## ScAlO₃ (R3c)
PBEsol results
shear modulus (Hill average): 103.1 GPa
Young's modulus (Hill average): 262.1 GPa
elastic constant C11: 382.7 GPa
elastic constant C12: 178.0 GPa
experiment: ScAlO3 (perovskite, Pnma): shear modulus 140 GPa (isotropic aggregate value)

## MoW3S8, sheet
PBE results
remark: doubtful: it includes the strain energy of another functional's geometry
energy of mixing from MoS2 and WS2 as such sheets: -1.786 meV/atom

## tetragonal HfO₂(100) surface, 7.2 Å thick layer
PBE results
ionization potential: 5.94 eV

## ordered Cd₀.₅Hg₀.₅Te(112̄0) surface (R3m), 4.7 Å thick layer
HSE06 results
computed band gap: 2.25 eV

## antifluorite Li₂Se (Fm3̄m)
PBEsol results
mean electronic relative permittivity: 4.429
long-wavelength refractive index (mean over directions): 2.105
birefringence (extraordinary less ordinary index): 0.000

## NiCu5 (P2/m), (001) surface, 18.7 Å film
SevenNet-0 (machine-learned potential) results
surface energy: 1.17 J/m2

## Pt₄Al₃Ge (R3)
PBEsol results
density: 13.23 g/cm³
mean distance to the nearest neighbour: 2.582 Å
lattice constant a: 6.910 Å
lattice constant c: 8.507 Å
mean distance from Pt to its 7 nearest neighbours: 2.618 Å

## ordered In₀.₅Ga₀.₅N(112̄0) surface (P3m1), 5.0 Å thick layer
PBEsol results
electron affinity: 4.71 eV

## O3-type NaRuO₂(112̄0) surface, 4.7 Å thick layer
r²SCAN results
remark: doubtful: it includes the strain energy of another functional's geometry
surface energy: 1.54 J/m2

## K₄MgNi₃F₁₂ (Im3̄m)
PBEsol results
remark: not the ground state
volume: 12.8 Å³/atom

## CrSiTeS₂, two-dimensional (2D) nanosheet
rSCAN results
remark: not the ground state; doubtful: it includes the strain energy of another functional's geometry
formation energy: -0.62 eV/atom

## MgSiP2 (Pna21), (010) surface, 8.1 Å film
HSE06@PBE results
computed smallest direct gap: 2.411 eV
experiment: bulk MgSiP2 (chalcopyrite, I-42d): band gap 2.03 eV (298 K, pseudodirect, E perpendicular to c, photoconductivity)